Computed values

When GaNi2Sc (Fm-3m) is calculated with DFT (r2SCAN) (remark: metallic, and in good metals electrons carry most of the heat), the electronic part of the thermal conductivity at 300 K derived from the electrical resistivity via the W–F law is 37 W/m·K, the K/G is 2.59, the P-wave velocity VP is 5.56 km s⁻¹, the transverse speed of sound is 2.81 km s⁻¹, the vm is 3.15 km s⁻¹, the Debye temp. is 394 K and the lower limit of lattice thermal conductivity is 1.1 W/m·K.